DFT results

Crystal  Symmetry  Theory  Remark  Result
KCu3Te2  C2/m, monoclinic  r2SCAN  -  me* along b 0.15 m_0; effective mass of electrons along the ab-plane normal 0.19 m_0; effective mass of electrons along the crystallographic a axis 0.26 m_0
Pb2CoWO6  C2/m, monoclinic  HSE06  -  calculated Eg 2.94 eV
Ag2Zn8Al  C2/m, monoclinic  r2SCAN  -  V/N 14.9 Å^3/atom
Mn2Co2Ni2InAl  P-4m2  r2SCAN  -  ħω_p 5.14 eV; square root of the mean-square Fermi velocity 6.92 ×10⁵ m/s; electrical resistivity times electron MFP 14.1 ×10⁻¹⁶ Ω m²; plasma frequency along the direction where it is lowest 5.13 eV; maximum plasma frequency 5.16 eV; best-axis ρλ 13.9 ×10⁻¹⁶ Ω m²
FeNi14Si  P4/mmm, tetragonal  r2SCAN  -  Fe 3d PDOS at EF (states/eV/Fe atom) 0.42; Ni 3d PDOS at EF (states/eV/Ni atom) 1.15; Si 3p PDOS at EF (states/eV/Si atom) 0.27
ZrTi2Pd4P4  Pm, monoclinic  r2SCAN  -  elastic constant C46 -1.7 GPa
Y3HfAs4  Cmmm  r2SCAN  -  mean Bader charge on yttrium atoms 1.78 e; mean Bader charge on hafnium atoms 1.85 e; mean Bader charge on arsenic atoms -1.80 e
Ba3Pd4Sn2  C2/m, monoclinic  r2SCAN  -  DOS(EF) 0.62 per eV per atom
Ag2In  C2/c, monoclinic  r2SCAN  metallic, and in good metals electrons carry most of the heat  κe at room temperature (Wiedemann–Franz, PBEsol) 110 W/m·K; K/G 3.32; compressional wave velocity 3.51 km s⁻¹; speed of sound (transverse waves) 1.63 km s⁻¹; mean sound velocity vm 1.83 km s⁻¹; T_Debye 205 K; κph,min 0.53 W/m·K
Gd3AlO6  Cmc2_1, orthorhombic  r2SCAN  -  spacing between the uppermost valence band and the next one of like spin 0.00 eV
Sr2Cu4Zn5  C2/m  r2SCAN  -  R at λ = 450 nm 62 %; R at λ = 550 nm 74 %; R at λ = 633 nm 76 %; R at λ = 650 nm 76 %
Ni3Mo2O8(TeO3)  C2/m, monoclinic  HSE06  -  max. abs. magnetic moment per Ni atom (within atomic spheres) 1.71 Bohr magnetons
CoAgSn4  C2/c, monoclinic  r2SCAN  -  n(Co 3d) per atom summed over filled states 8.0; occupied Co 3d band centre relative to EF -1.82 eV; n(Ag 4d) per atom summed over filled states 9.8; occupied Ag 4d band centre relative to EF -5.17 eV; n(Sn 5s) per atom summed over filled states 1.6; occupied Sn 5s band centre relative to EF -6.99 eV
CUBICON-type Na3VP3O9N  -  r²SCAN+U  -  energy above the ground-state hull 0.0 meV atom⁻¹; mass density 2.94 g/cc
BaCrUO6  C2, monoclinic  r²SCAN+U  -  density of states effective mass for electrons 4.6 m_0; effective density of states in the conduction band at room temperature 2.5e+20 cm⁻³; energy separation to the next conduction band of the same spin 1.02 eV; energy separation to the opposite-spin conduction band minimum 1.12 eV; effective mass (holes) 4.7 m_0; DOS effective mass m*_DOS (holes) 3.8 m_0
Ca2Zn5Ga  Cmcm, orthorhombic  r2SCAN  -  imaginary dielectric function ε2 (interband only) at 3 eV 8.1; imaginary dielectric function ε2 (interband only) at 5 eV 4.7
Mn5Al2SiB2  P4/mbm, tetragonal  r2SCAN  -  mean Bader charge on manganese atoms -0.12 e; mean Bader charge on aluminum atoms 1.69 e; mean Bader charge on silicon atoms -0.32 e; mean Bader charge on boron atoms -1.24 e
SrNi2O4  P21/m  r²SCAN+U  -  elastic constant C11 256 GPa; elastic constant C12 65.7 GPa; elastic constant C13 97.7 GPa; elastic constant C22 256 GPa; elastic constant C23 61.9 GPa; elastic constant C33 207 GPa
C6H4N2S2  P212121  r²SCAN+rVV10  -  n(C 2p) per atom summed over filled states 2.7; centroid of the occupied C 2p PDOS (E_VBM = 0) -5.36 eV; n(H 1s) per atom summed over filled states 0.7; centroid of the occupied H 1s PDOS (E_VBM = 0) -6.82 eV; n(N 2p) per atom summed over filled states 3.5; centroid of the occupied N 2p PDOS (E_VBM = 0) -3.82 eV
Ba2Bi3  Immm, orthorhombic  r²SCAN+rVV10  -  mean ε2 over 800–2500 nm (interband only, no Drude term) 9.5
YIrZn  Pnma, orthorhombic  r2SCAN  -  ⟨V_Bader⟩(Y) 14.7 Å3; ⟨V_Bader⟩(Ir) 27.0 Å3; ⟨V_Bader⟩(Zn) 14.8 Å3
TlLuP2S6  P2_1, monoclinic  r2SCAN  -  V/N 23.7 Å^3/atom
Hf2RhIrGe2  Pmc2_1, orthorhombic  r2SCAN  -  enthalpy of formation -0.92 eV/atom
Tl2Ag2SnTe4  Fmm2, orthorhombic  r²SCAN+rVV10  -  hole effective mass along the b axis 0.17 m_0; hole effective mass along the c axis 1.1 m_0; hole effective mass along the a axis 2.5 m_0